DFT results

Cl2 Mg1 O4 (P1̄, triclinic); derived from perturbation theory for the dielectric response (r2SCAN); Δn (in-plane) 0.243
Ca1 Cl2 O4 (C2/m, monoclinic); derived from perturbation theory for the dielectric response (r2SCAN); Δn (in-plane) 0.230